formula; case; functional; remark; result
β-Si3N4(0001) with 6.0 Si-H and 6.0 NH per nm²; reaction Si-H* + HfCl4 → Si-HfCl3* + HCl, 1.50 nm² cell, gas at 10 Pa; transition-state theory on ωB97M-V//r2SCAN+rVV10; "r2SCAN+rVV10 missed its lab check on sticking probabilities; with estimated vibrations"; log10 of the rate constant of the reaction from the adsorbed state in s⁻¹ (250 °C) -12.4
amorphous SiO2 with 4.1 OH per nm²; "reaction O-H* + WCl5 → O-WCl4* + HCl at a full inhibitor layer of (dimethylamino)trimethylsilane (bound by SiMe3(NMe2) + H* → SiC3H9* + C2H7N; 2.8 per nm²), 1.45 nm² cell, gas at 10 Pa"; transition-state theory on HSE06-D3(BJ)//r2SCAN+rVV10; "not checked against measurements; one patch of a glass that a learned potential made; the slab has a lower form; with estimated vibrations"; log10 of the rate constant of the reaction from the adsorbed state in s⁻¹ (400 °C) -4.4